Relaxed structures from a DFT study of interstitial Cu in Al2O3 (R-3c)

They can include metastable forms and reference structures, such as a clean host or a free molecule. Learned potentials proposed many of the starting structures, and made any amorphous part.

A periodic cell (Al76CuO114, charge -1), relaxed in HSE06:
191
Lattice="4.7596 10.9917 -4.3321 7.1393 -9.6178 -4.3321 -11.8989 -1.374 -4.3321" pbc="T T T"
Al 0 -0.016 -11.071
Al 0.004 -2.777 -10.598
Al -2.379 1.383 -10.601
Al 2.37 1.367 -10.591
O -2.862 -3.002 -9.937
O -3.086 -5.445 -9.765
O -0.826 -4.196 -9.765
O -0.728 -1.276 -9.761
O 4.014 -1.258 -9.755
O -3.313 0.023 -9.821
O -0.735 1.258 -9.751
O -3.105 2.866 -9.754
O -3.105 5.388 -9.75
O 1.657 -2.865 -9.748
O 1.448 -0.006 -9.749
O 6.213 -0.003 -9.707
O 4.005 1.259 -9.749
O 1.643 2.852 -9.747
O -0.921 4.125 -9.749
Al -2.406 -1.432 -8.959
Al -4.735 -5.512 -8.913
Al 0.047 -5.525 -8.905
Al 2.372 -1.375 -8.909
Al -4.75 2.75 -8.899
Al -0.007 2.742 -8.907
Al 4.737 2.757 -8.926
Al -2.361 6.873 -8.905
Al 7.126 -1.405 -8.829
Al -4.824 -0.071 -8.702
O -4.194 -1.893 -8.649
Al -2.309 -4.172 -8.514
Al -4.756 -8.25 -8.417
Al 2.388 -4.112 -8.42
Al -0.026 -0.013 -8.427
Al 4.745 -0.008 -8.423
Al 9.532 -0.012 -8.413
Al -2.376 4.123 -8.424
Al 2.361 4.116 -8.426
Al -4.754 8.235 -8.422
O 5.451 1.546 -7.667
O -3.839 -9.629 -7.58
O -6.41 -8.352 -7.58
O -1.666 -8.356 -7.582
O -4.035 -6.779 -7.577
O 0.739 -6.757 -7.576
O -6.208 -5.489 -7.584
O -1.438 -5.517 -7.588
O 3.307 -5.484 -7.572
O -3.97 -4.304 -7.618
O 0.738 -4.235 -7.572
O 5.491 -4.232 -7.57
O -1.686 -2.659 -7.598
O 7.877 -2.673 -7.616
O -6.462 -2.628 -7.584
O 3.108 -2.631 -7.58
O 0.907 -1.384 -7.585
O 5.659 -1.384 -7.618
O 10.491 -1.4 -7.635
O -6.45 -0.094 -7.622
O -1.676 -0.135 -7.595
O 3.092 -0.11 -7.58
O -4.026 1.516 -7.584
O 0.715 1.478 -7.588
O 10.254 1.488 -7.583
O -6.212 2.744 -7.574
O -1.46 2.742 -7.582
O 3.277 2.757 -7.586
O 8.058 2.771 -7.612
O -4.023 4.02 -7.585
O 0.717 4.005 -7.581
O 5.471 4.036 -7.591
O -6.385 5.596 -7.593
O -1.651 5.598 -7.581
O 3.106 5.596 -7.58
O -3.835 6.865 -7.583
O -6.398 8.126 -7.582
O -4.027 9.729 -7.589
O 7.882 -0.121 -7.548
O 0.92 6.859 -7.548
O -1.652 8.112 -7.549
Al -4.653 -2.713 -7.104
Al 7.094 1.401 -6.876
Al 9.536 -2.798 -6.844
Al -7.13 -6.858 -6.735
Al -2.39 -6.868 -6.74
Al 2.383 -6.846 -6.714
Al -0.019 -2.756 -6.743
Al 4.79 -2.716 -6.747
Al -7.144 1.374 -6.737
Al -2.368 1.353 -6.734
Al 2.358 1.376 -6.743
Al -4.746 5.497 -6.738
Al -0.005 5.501 -6.732
Al 4.754 5.503 -6.738
Al -2.378 9.611 -6.729
Cu -4.486 -0.509 -6.577
Al -0.005 -5.491 -6.261
Al 4.766 -5.476 -6.254
Al 2.365 -1.382 -6.266
Al -9.512 2.718 -6.262
Al -4.738 2.748 -6.255
Al -0.011 2.752 -6.261
Al 4.736 2.759 -6.282
Al -2.37 6.877 -6.256
Al 7.143 6.869 -6.256
Al 2.376 -9.616 -6.151
Al -4.76 -5.465 -6.246
Al -7.141 -1.397 -6.225
Al -2.401 -1.44 -6.168
Al 2.364 6.875 -6.238
Al 7.234 -1.263 -6.023
O 6.13 0.262 -5.681
O 6.405 2.686 -5.467
O 4.035 -9.724 -5.375
O 1.653 -8.1 -5.389
O 6.41 -8.126 -5.409
O -0.93 -6.869 -5.426
O 3.845 -6.844 -5.406
O -3.11 -5.623 -5.408
O 1.652 -5.592 -5.414
O 6.416 -5.607 -5.413
O -5.49 -3.993 -5.425
O -0.725 -4.018 -5.407
O 4.042 -3.998 -5.409
O -8.081 -2.76 -5.414
O 1.451 -2.748 -5.415
O 6.242 -2.72 -5.398
O -10.253 -1.49 -5.415
O -0.726 -1.496 -5.405
O 4.004 -1.495 -5.418
O -7.879 0.119 -5.417
O 1.634 0.107 -5.419
O -10.443 1.358 -5.415
O -5.665 1.375 -5.379
O -0.91 1.378 -5.413
O 3.778 1.406 -5.425
O -7.854 2.617 -5.415
O 1.628 2.64 -5.416
O -3.098 2.652 -5.403
O -5.454 4.224 -5.408
O -0.733 4.231 -5.411
O 4.031 4.229 -5.421
O -3.295 5.506 -5.41
O 1.463 5.479 -5.418
O 6.223 5.495 -5.415
O -0.732 6.743 -5.409
O 4.036 6.743 -5.418
O 1.649 8.36 -5.387
O 6.408 8.352 -5.422
O 3.842 9.624 -5.409
O -3.24 -2.8 -5.277
O -3.051 0.167 -5.249
O -5.662 -1.393 -5.141
Al 4.763 -8.228 -4.571
Al 2.382 -4.107 -4.573
Al -9.522 -0.01 -4.572
Al -0.008 -0.002 -4.567
Al 4.676 0.013 -4.601
Al -2.38 4.135 -4.57
Al 2.38 4.114 -4.582
Al 4.767 8.238 -4.582
Al -2.368 -4.158 -4.528
Al -4.789 0.049 -4.341
Al 2.367 -6.843 -4.088
Al -0.002 -2.752 -4.083
Al -4.754 -2.749 -4.146
Al 4.752 -2.749 -4.093
Al -7.161 1.377 -4.079
Al -2.365 1.401 -4.051
Al 2.354 1.382 -4.095
Al 0 5.487 -4.092
Al 4.781 5.487 -4.101
O 3.102 -2.859 -3.25
O 3.275 0.006 -3.253
O 0.925 4.108 -3.253
O 3.131 5.349 -3.275
O 3.113 -5.374 -3.247
O 0.925 -4.122 -3.247
O -1.626 -2.868 -3.2
O 0.727 -1.262 -3.249
O -4.043 -1.249 -3.177
O -1.446 0.006 -3.215
O -4.018 1.292 -3.171
O 0.72 1.264 -3.245
O -1.643 2.873 -3.235
O 3.101 2.854 -3.248
O -6.239 0.072 -3.134
Al -2.381 -1.38 -2.386
Al 2.372 -1.374 -2.408
Al 0.003 2.751 -2.399
Al -0.004 0 -1.92

A periodic cell (Al76CuO114, net moment 1 μB), relaxed in HSE06:
191
Lattice="4.7596 10.9917 -4.3321 7.1393 -9.6178 -4.3321 -11.8989 -1.374 -4.3321" pbc="T T T"
Al 0.015 -0.015 -11.08
Al -2.358 1.377 -10.777
Al 0.006 -2.763 -10.6
Al 2.379 1.374 -10.59
O -0.924 -4.135 -9.759
O -3.113 -2.877 -9.751
O 1.658 -2.869 -9.754
O -0.711 -1.277 -9.784
O 4.035 -1.266 -9.752
O -3.286 -0.068 -9.846
O -0.708 1.279 -9.789
O 4.028 1.258 -9.753
O -3.146 2.87 -9.797
O -0.925 4.131 -9.766
O -3.118 -5.39 -9.743
O 1.468 -0.009 -9.747
O 6.212 -0.003 -9.749
O 1.658 2.864 -9.748
O -3.11 5.39 -9.743
Al -4.768 -5.495 -8.904
Al -0.004 -5.501 -8.906
Al -2.343 -1.434 -8.898
Al 2.396 -1.393 -8.909
Al 7.135 -1.373 -8.906
Al -4.854 2.747 -8.899
Al 4.76 2.74 -8.911
Al 0.02 2.781 -8.892
Al -2.376 6.882 -8.907
Cu -2.602 1.275 -8.509
Al -4.749 -8.24 -8.429
Al -2.388 -4.164 -8.423
Al 2.378 -4.127 -8.424
Al -4.853 -0.044 -8.412
Al 0.051 -0.03 -8.423
Al 4.757 -0.006 -8.43
Al 9.516 -0.01 -8.431
Al 2.411 4.136 -8.426
Al -2.379 4.154 -8.408
Al -4.755 8.242 -8.426
O -3.836 -9.621 -7.587
O -1.655 -8.362 -7.576
O -6.416 -8.342 -7.621
O -4.032 -6.76 -7.581
O 0.725 -6.759 -7.576
O -6.221 -5.493 -7.585
O -1.457 -5.518 -7.582
O 3.303 -5.486 -7.57
O -4.042 -4.241 -7.584
O 0.729 -4.243 -7.583
O 5.491 -4.23 -7.574
O -1.661 -2.73 -7.574
O -6.418 -2.641 -7.582
O 3.124 -2.649 -7.588
O 7.861 -2.632 -7.578
O -3.836 -1.372 -7.587
O 0.963 -1.409 -7.589
O 5.679 -1.373 -7.581
O 10.437 -1.374 -7.586
O -1.489 -0.354 -7.552
O -6.485 -0.138 -7.585
O 3.113 -0.12 -7.585
O 7.859 -0.115 -7.596
O -4.424 1.487 -7.57
O 0.736 1.489 -7.583
O 5.482 1.478 -7.6
O 10.269 1.49 -7.632
O 3.309 2.74 -7.587
O 8.063 2.738 -7.626
O -6.332 2.825 -7.566
O -4.041 3.999 -7.581
O 5.485 4.012 -7.589
O 0.81 4.053 -7.566
O -6.413 5.622 -7.587
O -1.645 5.644 -7.584
O 3.122 5.623 -7.586
O -3.837 6.869 -7.584
O 0.926 6.88 -7.584
O -6.403 8.13 -7.594
O -1.652 8.146 -7.589
O -4.034 9.726 -7.581
O -1.317 2.956 -7.525
Al 7.122 1.372 -6.757
Al -7.139 -6.854 -6.741
Al -2.383 -6.876 -6.736
Al 2.366 -6.855 -6.734
Al -0.005 -2.759 -6.745
Al -4.761 -2.748 -6.743
Al 4.761 -2.747 -6.739
Al 9.51 -2.742 -6.736
Al -7.155 1.388 -6.742
Al 2.384 1.363 -6.743
Al -4.759 5.493 -6.742
Al 0.009 5.51 -6.741
Al 4.761 5.497 -6.741
Al -2.385 9.618 -6.743
Al -2.285 1.432 -6.423
Al 2.362 -9.622 -6.254
Al -4.756 -5.49 -6.261
Al -0.005 -5.498 -6.26
Al -7.153 -1.371 -6.26
Al -2.364 -1.388 -6.257
Al 2.377 -1.387 -6.265
Al 7.135 -1.376 -6.259
Al -4.797 2.747 -6.257
Al 4.74 2.747 -6.273
Al -9.524 2.752 -6.256
Al 0.057 2.803 -6.253
Al -2.375 6.872 -6.263
Al 2.381 6.871 -6.262
Al 7.137 6.869 -6.259
Al 4.762 -5.483 -6.248
O 6.386 2.621 -5.467
O 4.026 -9.735 -5.432
O 1.646 -8.13 -5.415
O 6.417 -8.13 -5.429
O -0.919 -6.873 -5.414
O 3.832 -6.864 -5.429
O -3.102 -5.601 -5.423
O 1.649 -5.607 -5.415
O 6.413 -5.605 -5.411
O -5.487 -4.003 -5.419
O -0.725 -4.018 -5.41
O 4.031 -4.01 -5.41
O 1.461 -2.756 -5.416
O -8.064 -2.747 -5.417
O -3.304 -2.744 -5.416
O 6.212 -2.747 -5.416
O -10.247 -1.491 -5.41
O -5.488 -1.475 -5.425
O -0.719 -1.504 -5.387
O 4.022 -1.496 -5.419
O -7.881 0.109 -5.413
O 1.649 0.105 -5.422
O 6.39 0.103 -5.412
O -10.443 1.374 -5.412
O -5.71 1.38 -5.383
O 3.827 1.367 -5.423
O -7.887 2.634 -5.403
O 1.669 2.64 -5.409
O -5.49 4.235 -5.41
O 4.016 4.241 -5.431
O -0.711 4.257 -5.384
O -3.296 5.493 -5.421
O 1.461 5.51 -5.409
O 6.198 5.507 -5.422
O -0.728 6.768 -5.417
O 4.025 6.769 -5.414
O 1.649 8.356 -5.418
O 6.412 8.355 -5.419
O 3.836 9.614 -5.415
O -3.074 0.106 -5.342
O -0.86 1.418 -5.331
O -3.131 2.649 -5.341
Al 4.758 -8.244 -4.651
Al -2.379 -4.119 -4.577
Al 2.379 -4.121 -4.572
Al -9.52 -0.004 -4.571
Al -4.769 0.002 -4.566
Al 0.022 -0.016 -4.553
Al 4.724 -0.016 -4.576
Al -2.373 4.145 -4.553
Al 2.381 4.129 -4.57
Al 4.763 8.253 -4.576
Al 2.371 -6.865 -4.097
Al 0 -2.756 -4.093
Al -4.76 -2.742 -4.095
Al 4.756 -2.75 -4.092
Al -7.149 1.373 -4.089
Al 2.379 1.376 -4.09
Al 0.006 5.503 -4.089
Al 4.714 5.533 -4.093
Al -2.386 1.372 -3.945
O 3.107 -5.383 -3.255
O 3.278 -0.017 -3.256
O 3.076 5.397 -3.253
O 0.924 -4.121 -3.248
O -1.652 -2.859 -3.248
O 3.109 -2.864 -3.247
O -4.038 -1.261 -3.246
O 0.729 -1.269 -3.243
O -6.222 -0.001 -3.245
O -1.447 -0.006 -3.217
O -4.046 1.263 -3.217
O 0.741 1.255 -3.235
O -1.648 2.87 -3.215
O 3.096 2.863 -3.247
O 0.92 4.122 -3.245
Al -2.385 -1.388 -2.405
Al 2.377 -1.383 -2.406
Al 0.016 2.75 -2.402
Al 0.011 -0.009 -1.916

A periodic cell (Al76CuO114, charge +1), relaxed in HSE06:
191
Lattice="4.7596 10.9917 -4.3321 7.1393 -9.6178 -4.3321 -11.8989 -1.374 -4.3321" pbc="T T T"
Al 0.024 -0.008 -11.087
Al -2.38 1.374 -10.851
Al 0.001 -2.752 -10.589
Al 2.39 1.373 -10.595
O -3.301 -0.062 -9.817
O -0.675 1.294 -9.817
O -3.163 2.89 -9.817
O -3.108 -5.389 -9.744
O -0.924 -4.121 -9.745
O -3.115 -2.878 -9.75
O 1.652 -2.861 -9.749
O 4.036 -1.265 -9.75
O -0.729 -1.25 -9.743
O 1.468 -0.007 -9.747
O 6.213 -0.001 -9.746
O 4.033 1.26 -9.747
O 1.671 2.862 -9.75
O -0.933 4.115 -9.743
O -3.107 5.396 -9.747
Al -4.76 -5.493 -8.906
Al -0.002 -5.495 -8.903
Al -2.378 -1.429 -8.91
Al 2.396 -1.386 -8.908
Al 7.136 -1.377 -8.908
Al 4.757 2.746 -8.906
Al -4.808 2.774 -8.91
Al 0.047 2.777 -8.911
Al -2.378 6.889 -8.908
Cu -2.379 1.373 -8.664
Al -4.745 -8.237 -8.438
Al -2.381 -4.142 -8.421
Al 2.377 -4.121 -8.423
Al -4.806 -0.029 -8.418
Al 0.049 -0.026 -8.418
Al 4.757 -0.002 -8.426
Al 9.518 -0.017 -8.438
Al 2.398 4.13 -8.421
Al -2.381 4.177 -8.418
Al -4.757 8.242 -8.426
O -3.831 -9.618 -7.594
O -1.65 -8.356 -7.581
O -6.422 -8.337 -7.636
O -4.033 -6.76 -7.575
O 0.726 -6.756 -7.583
O -6.215 -5.491 -7.581
O -1.457 -5.501 -7.579
O 3.302 -5.488 -7.58
O -4.031 -4.235 -7.58
O 0.728 -4.236 -7.581
O 5.489 -4.23 -7.58
O -6.41 -2.634 -7.584
O -1.652 -2.649 -7.582
O 3.113 -2.638 -7.585
O 7.867 -2.637 -7.581
O -3.826 -1.368 -7.586
O 0.935 -1.389 -7.579
O 5.681 -1.373 -7.581
O 10.441 -1.371 -7.575
O -6.43 -0.115 -7.579
O 3.107 -0.113 -7.584
O 7.865 -0.117 -7.594
O 0.718 1.492 -7.586
O 5.483 1.485 -7.581
O 10.27 1.486 -7.636
O 3.304 2.748 -7.58
O 8.051 2.728 -7.636
O -6.227 2.755 -7.582
O -4.031 3.997 -7.586
O 0.74 4.015 -7.582
O 5.491 4.009 -7.575
O -6.411 5.609 -7.58
O -1.644 5.626 -7.579
O 3.113 5.61 -7.579
O -3.835 6.869 -7.584
O 0.925 6.87 -7.581
O -6.407 8.127 -7.581
O -1.651 8.137 -7.585
O -4.031 9.728 -7.581
O -1.596 -0.142 -7.511
O -4.084 1.454 -7.512
O -1.458 2.81 -7.512
Al -7.145 -6.845 -6.754
Al 7.121 1.356 -6.754
Al -2.377 -6.872 -6.738
Al 2.368 -6.857 -6.742
Al -4.762 -2.751 -6.74
Al 0.004 -2.757 -6.734
Al 4.759 -2.745 -6.74
Al 9.517 -2.75 -6.738
Al -7.149 1.375 -6.734
Al 2.383 1.373 -6.74
Al -4.76 5.499 -6.739
Al 0.006 5.504 -6.734
Al 4.76 5.499 -6.738
Al -2.382 9.615 -6.74
Al -2.38 1.374 -6.478
Al 2.362 -9.622 -6.255
Al -4.757 -5.494 -6.257
Al -0.003 -5.495 -6.257
Al 4.765 -5.479 -6.255
Al -7.142 -1.373 -6.259
Al 2.38 -1.377 -6.259
Al 7.134 -1.383 -6.263
Al 4.756 2.749 -6.257
Al -9.517 2.75 -6.257
Al -2.377 6.871 -6.259
Al 2.381 6.866 -6.257
Al 7.135 6.879 -6.263
Al -2.374 -1.399 -6.242
Al -4.784 2.755 -6.242
Al 0.019 2.765 -6.242
O 4.027 -9.74 -5.439
O 1.644 -8.128 -5.416
O 6.421 -8.131 -5.439
O -0.918 -6.867 -5.412
O 3.831 -6.862 -5.439
O -3.108 -5.61 -5.413
O 1.649 -5.605 -5.417
O 6.418 -5.604 -5.416
O -5.487 -4.009 -5.416
O -0.73 -4.011 -5.416
O 4.032 -4.006 -5.414
O -3.304 -2.753 -5.416
O -8.062 -2.743 -5.417
O 1.458 -2.749 -5.416
O 6.215 -2.749 -5.415
O -10.245 -1.489 -5.414
O -5.486 -1.484 -5.422
O -0.725 -1.491 -5.403
O 4.027 -1.489 -5.417
O -7.869 0.112 -5.416
O -3.097 0.093 -5.361
O 1.648 0.113 -5.422
O 6.4 0.106 -5.415
O -10.438 1.375 -5.417
O -5.688 1.374 -5.403
O -0.911 1.393 -5.361
O 3.836 1.374 -5.416
O -7.868 2.637 -5.416
O -3.131 2.636 -5.361
O 1.657 2.637 -5.416
O 6.422 2.63 -5.411
O -5.492 4.238 -5.416
O -0.726 4.239 -5.403
O 4.033 4.235 -5.413
O -3.302 5.493 -5.422
O 1.459 5.495 -5.416
O 6.205 5.511 -5.417
O -0.728 6.759 -5.416
O 4.026 6.76 -5.412
O 1.65 8.352 -5.417
O 6.412 8.358 -5.415
O 3.837 9.61 -5.416
Al 4.76 -8.244 -4.694
Al -2.379 -4.125 -4.571
Al 2.38 -4.118 -4.575
Al -9.515 -0.002 -4.576
Al -4.774 -0.007 -4.559
Al 0.014 -0.009 -4.559
Al 4.742 -0.009 -4.576
Al -2.378 4.138 -4.559
Al 2.382 4.123 -4.571
Al 4.762 8.242 -4.574
Al 2.366 -6.861 -4.105
Al -4.759 -2.751 -4.091
Al 0 -2.752 -4.089
Al 4.76 -2.745 -4.094
Al -7.143 1.376 -4.089
Al 2.382 1.375 -4.091
Al 0.004 5.498 -4.089
Al 4.743 5.507 -4.089
Al -2.38 1.374 -3.971
O 3.106 -5.379 -3.262
O -1.652 -2.864 -3.251
O 3.298 -0.003 -3.253
O 0.926 4.123 -3.251
O 0.922 -4.121 -3.249
O 3.11 -2.859 -3.249
O -4.038 -1.266 -3.248
O 0.732 -1.265 -3.248
O -6.22 -0.001 -3.248
O -1.451 -0.009 -3.226
O -4.041 1.261 -3.226
O 0.736 1.258 -3.248
O -1.647 2.869 -3.226
O 3.107 2.862 -3.249
O 3.104 5.386 -3.247
Al -2.385 -1.391 -2.41
Al 2.383 -1.375 -2.408
Al 0.018 2.751 -2.41
Al 0.012 -0.014 -1.923

A periodic cell (Al76CuO114, charge +2, net moment 1 μB), relaxed in HSE06:
191
Lattice="4.7596 10.9917 -4.3321 7.1393 -9.6178 -4.3321 -11.8989 -1.374 -4.3321" pbc="T T T"
Al 0 -0.001 -11.073
Al 0.004 -2.749 -10.596
Al -2.378 1.379 -10.592
Al 2.373 1.372 -10.588
O 1.646 -2.863 -9.75
O -3.16 -2.805 -9.762
O 4.018 -1.257 -9.751
O 6.207 0.011 -9.779
O 4.025 1.265 -9.752
O -3.103 5.384 -9.756
O -3.108 -5.364 -9.732
O -0.943 -4.113 -9.738
O -0.72 -1.264 -9.75
O -3.323 -0.007 -9.743
O 1.454 0 -9.745
O -0.735 1.253 -9.739
O -3.111 2.86 -9.749
O 1.648 2.857 -9.746
O -0.926 4.11 -9.744
Al 7.139 -1.372 -9.063
Al -4.742 -5.575 -8.891
Al 0.016 -5.508 -8.908
Al 2.371 -1.376 -8.911
Al -2.325 -1.327 -8.912
Al -0.001 2.74 -8.898
Al -4.76 2.775 -8.911
Al 4.761 2.754 -8.913
Al -2.397 6.857 -8.886
Cu -4.759 -2.748 -8.665
Al -4.759 -8.271 -8.419
Al -2.316 -4.166 -8.389
Al 2.373 -4.124 -8.431
Al 0.015 0.008 -8.421
Al 4.735 0.015 -8.448
Al 9.536 0.013 -8.443
Al -4.777 0.08 -8.438
Al -2.381 4.116 -8.419
Al 2.379 4.116 -8.416
Al -4.766 8.246 -8.422
O 7.852 -0.077 -7.656
O -3.836 -9.625 -7.578
O -6.408 -8.356 -7.58
O -1.65 -8.361 -7.581
O -4.027 -6.768 -7.575
O 0.738 -6.758 -7.587
O -6.196 -5.489 -7.586
O -1.441 -5.52 -7.571
O 3.307 -5.487 -7.581
O 0.722 -4.235 -7.589
O 5.498 -4.219 -7.572
O -6.359 -2.691 -7.568
O -1.673 -2.627 -7.582
O 3.092 -2.635 -7.584
O 7.89 -2.629 -7.636
O -3.91 -1.39 -7.575
O 0.916 -1.373 -7.58
O 5.658 -1.397 -7.65
O 10.422 -1.371 -7.57
O -6.411 -0.132 -7.597
O -1.669 -0.123 -7.581
O 3.107 -0.113 -7.574
O -4.028 1.496 -7.581
O 0.725 1.483 -7.576
O 5.482 1.492 -7.6
O 10.243 1.486 -7.574
O -6.215 2.745 -7.588
O -1.459 2.743 -7.578
O 3.3 2.75 -7.582
O 8.066 2.761 -7.585
O -4.035 4.013 -7.584
O 0.725 4.003 -7.58
O 5.491 4.014 -7.584
O -6.421 5.607 -7.578
O -1.662 5.601 -7.576
O 3.114 5.605 -7.577
O -3.843 6.87 -7.584
O 0.932 6.859 -7.55
O -6.417 8.129 -7.583
O -1.665 8.13 -7.554
O -4.034 9.729 -7.589
O -3.971 -4.247 -7.489
Al 4.719 -2.752 -6.771
Al 9.535 -2.773 -6.757
Al 7.13 1.414 -6.773
Al -7.142 -6.875 -6.737
Al -2.368 -6.889 -6.724
Al 2.385 -6.865 -6.744
Al 0.01 -2.753 -6.737
Al -7.141 1.383 -6.741
Al -2.381 1.382 -6.732
Al 2.374 1.38 -6.741
Al -4.767 5.494 -6.743
Al -0.008 5.474 -6.74
Al 4.767 5.498 -6.741
Al -2.395 9.634 -6.747
Al 7.125 -1.345 -6.581
Al -4.746 -2.777 -6.416
Al 2.388 -9.596 -6.257
Al 0.006 -5.502 -6.256
Al 4.761 -5.503 -6.265
Al 2.37 -1.368 -6.26
Al -9.518 2.74 -6.256
Al -0.005 2.743 -6.253
Al -4.761 2.75 -6.259
Al 4.748 2.767 -6.273
Al -2.403 6.865 -6.253
Al 2.395 6.853 -6.25
Al 7.14 6.871 -6.257
Al -4.75 -5.536 -6.224
Al -2.34 -1.369 -6.226
Al -7.155 -1.349 -6.24
O 6.351 0.125 -5.507
O 4.042 -9.722 -5.421
O 1.655 -8.124 -5.417
O 6.414 -8.135 -5.413
O -0.92 -6.872 -5.415
O 3.839 -6.865 -5.419
O -3.102 -5.613 -5.397
O 1.655 -5.605 -5.421
O 6.407 -5.618 -5.416
O -0.727 -4.009 -5.423
O 4.048 -3.999 -5.416
O -8.042 -2.751 -5.427
O 1.464 -2.749 -5.417
O 6.289 -2.732 -5.422
O -10.237 -1.485 -5.419
O -5.51 -1.493 -5.361
O -0.712 -1.487 -5.413
O 4.053 -1.494 -5.415
O -7.87 0.121 -5.42
O -3.118 0.097 -5.425
O 1.658 0.113 -5.408
O -10.443 1.377 -5.409
O -5.684 1.368 -5.427
O -0.927 1.366 -5.416
O 3.821 1.398 -5.426
O -7.868 2.639 -5.416
O -3.111 2.631 -5.415
O 1.642 2.637 -5.41
O 6.406 2.647 -5.422
O -5.489 4.233 -5.42
O -0.733 4.231 -5.41
O 4.03 4.239 -5.416
O -3.308 5.495 -5.411
O 1.456 5.488 -5.412
O 6.216 5.504 -5.419
O -0.735 6.747 -5.441
O 4.034 6.758 -5.408
O 1.665 8.358 -5.443
O 6.417 8.359 -5.414
O 3.843 9.618 -5.413
O -5.473 -4.044 -5.341
O -3.279 -2.725 -5.347
Al 4.761 -8.237 -4.578
Al 2.365 -4.129 -4.576
Al -9.518 0.002 -4.57
Al -4.76 0.017 -4.56
Al 0.007 0.002 -4.566
Al 4.696 0.044 -4.608
Al -2.387 4.119 -4.577
Al 2.38 4.118 -4.575
Al 4.766 8.242 -4.575
Al -2.355 -4.136 -4.549
Al 2.381 -6.861 -4.099
Al 4.705 -2.795 -4.085
Al 0.009 -2.746 -4.086
Al -7.14 1.378 -4.09
Al -2.373 1.377 -4.088
Al 2.364 1.386 -4.089
Al 0 5.479 -4.105
Al 4.759 5.494 -4.095
Al -4.76 -2.75 -3.934
O 3.115 -5.375 -3.258
O 0.926 -4.122 -3.252
O -6.215 0.008 -3.253
O -1.451 0.001 -3.254
O 3.323 -0.009 -3.259
O -4.026 1.265 -3.255
O -1.648 2.865 -3.25
O -1.638 -2.865 -3.246
O 3.099 -2.858 -3.247
O -4.025 -1.251 -3.224
O 0.734 -1.259 -3.247
O 0.73 1.263 -3.244
O 3.108 2.857 -3.248
O 0.924 4.128 -3.238
O 3.111 5.375 -3.245
Al -2.357 -1.369 -2.412
Al 2.375 -1.373 -2.401
Al 0.001 2.746 -2.406
Al 0.007 0.002 -1.922
